interstitial C at the asymmetric 52.2° grain boundary (3 -4 0)/(2 -11 10) (Σ75) in bcc W, site ranked 122 of 135 from the most stable by a learned potential, 0.66 solute atoms per nm² by LAK + Landauer transport (remark: the same calculation in r2SCAN missed its lab check on pure metals' clean boundaries) -> specific resistance added to the clean boundary's 0.010 fΩ m², specific resistance 2.01 fΩ m², mean electron reflection probability (incident from the (3 -4 0) grain) 58.9 %, mean electron reflection probability (incident from the (2 -11 10) grain) 58.7 %, Landauer conductance per area 0.2919 ×10¹⁵ S/m²
CaTiO$_{3}$ perovskite (2 Ta_Ti + 1 Ca vacancy per 8 f.u.), most stable configuration found, fully relaxed, P1 symmetry, pseudocubic a ≤ b ≤ c, clamped single-domain values at 0 K by DFT (PBEsol) (remark: the same calculation in r2SCAN+rVV10 missed its lab check; the cell is polar, so this may be a frozen ferroelectric's response; r2SCAN+rVV10 overestimates undoped CaTiO3's permittivity) -> permittivity between fields of ±1 MV/cm (along b) 110, polarization induced by 1 MV/cm (along b, in the stiffer sense) 9.22 μC/cm², energy density stored at 1 MV/cm (along b, in the stiffer sense) 4.21 J/cm³, polarization induced by 1 MV/cm (along b, in the softer sense) 10.17 μC/cm², energy density stored at 1 MV/cm (along b, in the softer sense) 4.71 J/cm³
the V adatom on Al-terminated D022 Al3V(101), ideal cut, lowest-energy termination by RPBE (remark: the same calculation in r2SCAN missed its lab check on pure metals' adatoms; its lowest form is V on Al's site plus Al adatom; uses lower magnetic states in which it wasn't relaxed; this ideal face wouldn't be stable in equilibrium) -> migration barrier (along [010]) 1.23 eV, activation energy of diffusion, formation plus migration (along [010], stoichiometric crystal at 300 °C) 1.47 eV, saddle-point energy relative to the unreconstructed defect (along [010]) 0.70 eV
gaseous MoF2(NH2), name: amidodifluoromolybdenum by ωB97M-V//ωB97X-D3(BJ) (remark: not checked against measurements) -> vertical ionization energy 8.89 eV, adiabatic ionization energy 8.42 eV, vertical electron affinity 0.68 eV
gaseous Hf(EtCp)(NMe2), name: (dimethylamido)(ethylcyclopentadienyl)hafnium by binary-encounter-Bethe (BEB) theory on Hartree-Fock orbitals with an ωB97M-V threshold (remark: not checked against measurements; Hartree-Fock's electronic state may differ from DFT's; spin-contaminated) -> peak total electron-impact ionization cross section 29.6 Å², electron energy at the peak of the ionization cross section 70 eV
amorphous In-Ga-Zn-O (In:Ga:Zn = 1:3:6), O atom (of a hydroxyl; neighbours Ga at 1.99 Å (which has 4 O), Zn at 2.03 Å (4 O), Zn at 2.15 Å (4 O); H at 0.969 Å; 0.97 Å from the defect) at interstitial H (charge +1; as a hydroxyl; nearest metals Ga at 2.4 Å, Zn at 2.4 Å, Zn at 2.6 Å, Ga at 3.2 Å and Zn at 3.4 Å), spectrum broadened by 1 eV, photon energies calibrated using the experimental ZnO peak by r2SCAN with half a core hole (remark: such values missed their lab check; a learned potential made the glass) -> onset of the O K-edge absorption (where the cross-section reaches 0.25 Mb) 534.44 eV, centroid of the O K-edge absorption (over 528 to 548 eV) 540.30 eV, peak energy of the O K-edge absorption (1st of 2 peaks) 539.4 eV, peak energy of the O K-edge absorption (2nd of 2 peaks) 543.7 eV
reaction Ni(iPr-amd)2* → Ni(CH3CH(CH3)NC(CH3)NC(CH3)CH3)(iPr-amd)* + H* on Ni-terminated δ-Ni2Si(100) (axes b < a < c), iPr-amd: N,N'-diisopropylacetamidinate by harmonic transition-state theory on RPBE//rev-vdW-DF2 (remark: the barrier may be too low, as DFT didn't follow the whole path) -> log10 of the backward rate constant in s⁻¹ (300 °C, per site at unit coverages) 0.1, log10 of the reaction probability per collision from the gas (300 °C) -19.6
clean Ru(0001), N atom (in C8H20N2Si; bonded to H, C and Si) of reacted SiH2(NHtBu)2 (split into C8H21N2Si (on Ru) and H (on Ru)), areal coverage of 0.63 per square nanometer by RPBE ΔSCF on r2SCAN+rVV10 geometries (remark: not checked against measurements; other products may be lower) -> core-level N 1s binding-energy shift (relative to N bonded to H, C and Si in gaseous SiH2(NHtBu)2, after adding the adsorbate-free surface's work function) -0.74 eV